Simulation summary

Q: What does r2SCAN give for a neutral missing arsenic atom (VAs) in NiAs-type titanium arsenide [No. 194] (at the As-rich extreme)?
A: The E$_{f}$ is 4.1 eV.

Task: estimate the r2SCAN with HSE06 band edges result for a missing bismuth atom (VBi) in Sr$_{2}$Bi$_{2}$O$_{5}$ (strontium bismuth oxide) [No. 11] (crystallographic site 2e at (0.62, 0.25, 0.04), synthesis conditions most favoring the defect).
Answer: ΔH$_{f}$ (E$_{F}$ = E$_{VBM}$ + E$_{g}$/2) 2.64 eV

Q: What does r2SCAN give for the (001) surface plane of ST12 germanium (top layer a half layer of Ge, then Ge, Ge, Ge and Ge, from the bulk band edges)?
A: The electron affinity χ is 4.3 eV.
In the lab, Ge (cubic, Fd-3m) shows an electron affinity of 4.13 eV.

Q: What does HSE06 give for the (201) surface plane of tetragonal silver tantalate (top layer a half layer of AgO, then O, from the bulk band edges)?
A: The electron affinity χ is 3.8 eV.

Task: estimate the r2SCAN+rVV10 with HSE06 band edges result for a missing beryllium atom (VBe) in MgBe$_{2}$Te$_{3}$ (magnesium beryllium telluride) [No. 9] (4a site (0.5, 0.24, 0.99), most favorable growth conditions for the defect) (remark: further charges may be stable).
Answer: ΔH$_{f}$ (E$_{F}$ = E$_{VBM}$ + E$_{g}$/2) 0.61 eV

Task: estimate the r2SCAN result for a random solid solution of Y$_{5}$IrRhIn$_{4}$ [No. 55].
Answer: formation energy per atom -0.8 eV per atom

Task: estimate the r2SCAN+rVV10 result for Ge$_{4}$Se$_{9}$ [No. 29].
Answer: theoretical energy band gap of an isolated layer 2.11 eV

Q: What does r2SCAN with HSE06 band edges give for indium on the copper site (InCu) in delafossite copper indium oxide [No. 166] (at the chemical potential limit most favorable to the defect) (remark: further charges may be stable)?
A: The E$_{form}$ at the VBM (q = +2) is 0.81 eV, the E$_{form}$ at the VBM (q = +1) is 1.32 eV and the E$_{form}$ at the VBM (q = 0) is 2.49 eV.

Task: estimate the r2SCAN result for the (100) surface plane of La$_{2}$Ni$_{4}$SnSb$_{3}$ (lanthanum nickel tin antimonide) [No. 115] (top layer LaNi$_{2}$Sb$_{2}$, then LaNi$_{2}$SnSb).
Answer: work function φ 4.0 eV

Task: estimate the r2SCAN+rVV10 result for the (110) surface plane of Ga$_{2}$Te$_{2}$Se [No. 9] (top layer a half layer of Ga, then Te).
Answer: avg. surface energy γ$_{s}$ 0.51 J/m^2 and average isotropic surface stress (positive = tensile) 0.1 N/m

Q: What does r2SCAN+rVV10 with HSE06 band edges give for a missing selenium atom (VSe) in SbAsTeSe$_{2}$ [No. 160] (3a site (0, 0, 0.39), most favorable growth conditions for the defect) (remark: further charges may be stable)?
A: The E$_{form}$ at the VBM (q = +2) is 0.47 eV and the E$_{form}$ at the VBM (q = 0) is 1.24 eV.

Task: estimate the r2SCAN with HSE06 band edges result for phosphorus substituting for silicon (PSi) in Cu$_{2}$SiS$_{3}$ [No. 36] (at the chemical potential limit most favorable to the defect).
Answer: E$_{form}$ at the VBM (q = +1) 1.43 eV, E$_{form}$ at the VBM (q = 0) 2.20 eV and E$_{form}$ at the VBM (q = -1) 3.07 eV

Task: estimate the r2SCAN+U result for the (01-11) surface plane of Sr$_{3}$MnSi$_{2}$O$_{8}$ [No. 164] (top layer a half layer of Sr, then O).
Answer: surface energy 0.9 J/m^2

Q: What does HSE06 give for lanthanum substituting for calcium (LaCa) in BaCa(CO$_{3}$)$_{2}$ (barium calcium carbonate) [No. 11] (remark: further charges may be stable)?
A: The E(+/-) - E$_{VBM}$ is 4.98 eV, the E$_{CBM}$ - E(+/-) is 1.74 eV, the E(-/3-) - E$_{VBM}$ is 5.97 eV and the E$_{CBM}$ - E(-/3-) is 0.75 eV.

Task: estimate the r2SCAN+rVV10 with HSE06 band edges result for a fluorine self-interstitial (F$_\text{i}$) in KF·2H$_{2}$O [No. 26] (at the chemical potential limit most favorable to the defect).
Answer: ΔH$_{f}$ (E$_{F}$ = E$_{VBM}$ + E$_{g}$/2) 1.15 eV

Task: estimate the r2SCAN+rVV10 result for the (01-1) surface plane of AgBiP$_{2}$S$_{6}$ [No. 2] (top layer S, then S and 2 S).
Answer: surface energy 0.2 J/m^2